First-principles data

Task: estimate the r2SCAN+rVV10 result for an inhibitor layer of (dimethylamino)dimethyl(3,3,3-trifluoropropyl)silane (bound by SiMe2(C2H4CF3)(NMe2) → SiC7H15NF3* + ½ H2) on pristine Mo(110) (1.54 nm² cell, 0.7 molecules per nm²).
Answer: mean length of the C-Mo bonds to the surface 2.39 Å, mean length of the N-Mo bonds to the surface 2.39 Å, mean Bader charge of a molecule's largest adsorbed fragment -0.69 e and change in the cell's dipole moment from the uninhibited surface (positive if its positive end points outward) 0.71 e Å